DFT results

crystal	space group	case	method	remark	result
HfZrO4	Pc	Pt on Hf's site, net spin 1 μB at charge -1 and 0 μB at charge -2, in a metastable form at charge -1	HISS	-	offset ΔQ of the potential energy curve minima for charge states -1 and -2 2.88 amu^½ Å; ΔR$_{max}$ between charge states -1 and -2 0.44 Å
ferroelectric orthorhombic hafnia	-	H interstitial, spin-polarized, total moment 1 μB at charge state 0 and 0 μB at charge state -1, not the lowest-energy structure but a metastable one at charge state 0	DFT (r2SCAN)	one charge is never the lowest (negative U)	offset ΔQ of the potential energy curve minima for charge states 0 and -1 4.62 amu^½ Å; ΔR$_{max}$ between charge states 0 and -1 0.46 Å
4H-silicon carbide	-	substitutional Ir impurity at the Si site, Si_h site, net magnetic moment 1 μB when the charge is 0 and 2 μB when it is -1	DD-r2SCAN	-	offset ΔQ of the potential energy curve minima for charge states 0 and -1 0.64 amu^½ Å; ΔR$_{max}$ between charge states 0 and -1 0.08 Å
silicon (Si)	-	complex formed by a Si vacancy and a substitutional Ge atom, spin-polarized, total moment 0 μB at charge state 0 and 1 μB at charge state -1, not the lowest-energy structure but a metastable one at charge state -1	DFT (r2SCAN)	the spin is unsure	offset ΔQ of the potential energy curve minima for charge states 0 and -1 2.65 amu^½ Å; ΔR$_{max}$ between charge states 0 and -1 0.19 Å
β-silicon nitride	P6$_{3}$/m, No. 176	native Si interstitial, spin-polarized, total moment 1 μB at charge state -3 and 0 μB at charge state -4, not the lowest-energy structure but a metastable one at charge state -4	DFT (r2SCAN)	an unsure charge correction	offset ΔQ of the potential energy curve minima for charge states -3 and -4 0.96 amu^½ Å; ΔR$_{max}$ between charge states -3 and -4 0.07 Å
near-interfacial nitrogen vacancy in the SiO$_{2}$/GaN(1$\bar{1}$00) system	-	3.4 Å into the GaN from interface 2, site bonded to 4 Ga	hybrid DFT (HSE06)	one site in one model; this method missed its lab check; includes rebonding	total mass-weighted displacement, +3/+1 8.8 amu^½ Å
α-quartz silicon dioxide	-	substitutional P impurity at the O site, spin-polarized, total moment 1 μB at charge state +2 and 2 μB at charge state +1, not the lowest-energy structure but a metastable one at charge state +2	DFT (r2SCAN)	it has rearranged away from the named sites; the spin is unsure	offset ΔQ of the potential energy curve minima for charge states +2 and +1 7.96 amu^½ Å; ΔR$_{max}$ between charge states +2 and +1 0.65 Å
vacant O site near the interface of (001)-oriented monoclinic HfO$_{2}$ on amorphous SiO$_{2}$	-	site in the amorphous SiO$_{2}$ film, 0.6 Å off interface 2, bonds to 1 hafnium and 1 silicon	hybrid DFT (HSE06)	one site in one model; not converged with the cell's size; this method missed its lab check; includes rebonding	total mass-weighted displacement, +2/0 14.6 amu^½ Å
As vacancy near where Al$_{2}$O$_{3}$ meets the cation-terminated (001) face of In$_{0.5}$Ga$_{0.5}$As	-	cation-terminated In$_{0.5}$Ga$_{0.5}$As(001)/Al$_{2}$O$_{3}$, lower face, interface 2, 7.9 Å inside the In$_{0.5}$Ga$_{0.5}$As, 2 Ga + 2 In site coordination	hybrid DFT (HSE06)	one site in one model; one charge is only metastable; this method missed its lab check; includes rebonding	total mass-weighted displacement, +1/-1 12.0 amu^½ Å
zinc-blende SiGe	F-43m	vacancy of Ge, an ordered alloy, net spin 0 μB at charge 0 and 1 μB at charge -1	hybrid DFT (HSE06)	the same atoms are lower as another defect; the spin is unsure	offset ΔQ of the potential energy curve minima for charge states 0 and -1 3.60 amu^½ Å; ΔR$_{max}$ between charge states 0 and -1 0.23 Å
a regular Si-Si bond near the interface of SiO2 on Si(001) (model 3)	-	1.6 Å into the Si from interface 1, at a site bonded to 1 O + 3 Si	hybrid DFT (HSE06)	one site in one model; one charge is only metastable; this method missed its lab check; includes rebonding	total mass-weighted displacement, +2/0 13.0 amu^½ Å
near-interfacial V_O in a stack of nitrided SiO$_{2}$ on the polar basal planes of 4H-SiC	-	in a-SiO$_{2}$ at a distance of 2.3 Å from interface 2, where the 4H-SiC (000$\bar{1}$) C face meets nitrided SiO$_{2}$, at a position bonded to 2 Si	hybrid DFT (HSE06)	one site in one model; not converged with the cell's size; this method missed its lab check; includes rebonding	total mass-weighted displacement, +2/0 11.3 amu^½ Å